Calculated properties

## Zr8C2N (C2/m)
r2SCAN results
atomic volume: 18.3 Å³ per atom

## Hf2TaSi2 (P4/mbm)
r2SCAN results
mean E<sub>vac</sub> for a set of vacancies: 3.24 eV

## CsTi6SnBi3 (C2/m)
r2SCAN+rVV10 results
magnetic moment: 0.00 μB/atom

## SrCeO<sub>3</sub> (Pnma, no. 62)
PBEsol results
atomic volume: 15.6 Å³ per atom

## CaHf<sub>2</sub>N<sub>2</sub> (R-3m, no. 166)
r2SCAN results
magnetic moment: 0.00 μB/atom

## Ba4RhPd3 (P-3m1), (10-10) surface
r2SCAN results
γ<sub>surf</sub>: 0.56 J/m²

## (101) Ni<sub>4</sub>PtB<sub>3</sub> surface (I4/mcm, no. 140), spin-paired calculation
r2SCAN results
remark: perhaps lowered by a distortion
γ<sub>surf</sub>: 1.55 J/m²

## PbCdTeO<sub>6</sub> (P-31c, no. 163)
r2SCAN results
shear modulus μ: 64 GPa
Young's modulus of elasticity: 166 GPa